Calculated properties

Q: What does binary-encounter-Bethe (BEB) theory on Hartree-Fock orbitals with an ωB97M-V threshold give for gaseous SnMe2I2 (name: diiododimethyltin) (remark: this method missed its lab check)?
A: The peak electron-impact total ionization cross section (TICS) is 19.9 Å².

Task: estimate the binary-encounter-Bethe (BEB) theory on Hartree-Fock orbitals with an ωB97M-V threshold result for gaseous Zn(NEt2)2 (name: bis(diethylamido)zinc) (remark: this method missed its lab check).
Answer: peak electron-impact total ionization cross section (TICS) 28.8 Å²

Task: estimate the binary-encounter-Bethe (BEB) theory on Hartree-Fock orbitals with an ωB97M-V threshold result for gaseous LaEt3 (name: triethyllanthanum) (remark: not checked against measurements).
Answer: peak electron-impact total ionization cross section (TICS) 24.0 Å² and electron kinetic energy at the ionisation cross-section peak (E_peak) 68 eV

Task: estimate the binary-encounter-Bethe (BEB) theory on G0W0 levels//ωB97X-D3(BJ) result for gaseous NiCl2(NMe3) (name: dichloro(trimethylamine)nickel) (remark: not checked against measurements).
Answer: peak electron-impact total ionization cross section (TICS) 20.6 Å² and electron kinetic energy at the ionisation cross-section peak (E_peak) 81 eV

Q: What does binary-encounter-Bethe (BEB) theory on G0W0 levels//ωB97X-D3(BJ) give for gaseous InH(OEt) (name: ethoxohydridoindium) (remark: this method missed its lab check)?
A: The peak electron-impact total ionization cross section (TICS) is 12.9 Å².

Q: What does binary-encounter-Bethe (BEB) theory on G0W0 levels//ωB97X-D3(BJ) give for gaseous B(OMe)3 (name: trimethoxyborane) (remark: this method missed its lab check)?
A: The peak electron-impact total ionization cross section (TICS) is 15.8 Å².

Q: What does binary-encounter-Bethe (BEB) theory on G0W0 levels//ωB97X-D3(BJ) give for gaseous W(vtms)(CO)4 (name: tetracarbonyl(vinyltrimethylsilane)tungsten) (remark: not checked against measurements)?
A: The peak electron-impact total ionization cross section (TICS) is 36.9 Å² and the electron kinetic energy at the ionisation cross-section peak (E_peak) is 76 eV.

Task: estimate the binary-encounter-Bethe (BEB) theory on G0W0 levels//ωB97X-D3(BJ) result for gaseous OsH (name: osmium monohydride) (remark: not checked against measurements).
Answer: peak electron-impact total ionization cross section (TICS) 8.09 Å² and electron kinetic energy at the ionisation cross-section peak (E_peak) 60 eV

Q: What does binary-encounter-Bethe (BEB) theory on G0W0 levels//ωB97X-D3(BJ) give for gaseous SnH3(tBu) (name: (tert-butyl)trihydridotin) (remark: this method missed its lab check)?
A: The peak electron-impact total ionization cross section (TICS) is 17.2 Å².

Q: What does binary-encounter-Bethe (BEB) theory on G0W0 levels//ωB97X-D3(BJ) give for gaseous AsH2(NH2) (name: aminoarsine) (remark: this method missed its lab check)?
A: The peak electron-impact total ionization cross section (TICS) is 7.76 Å².

Q: What does binary-encounter-Bethe (BEB) theory on G0W0 levels//ωB97X-D3(BJ) give for gaseous SiClBrI (name: bromochloroiodosilyl radical) (remark: this method missed its lab check)?
A: The peak electron-impact total ionization cross section (TICS) is 16.3 Å².

Task: estimate the binary-encounter-Bethe (BEB) theory on Hartree-Fock orbitals with an ωB97M-V threshold result for gaseous Ga(EtCp) (name: (ethylcyclopentadienyl)gallium) (remark: this method missed its lab check).
Answer: peak electron-impact total ionization cross section (TICS) 19.3 Å²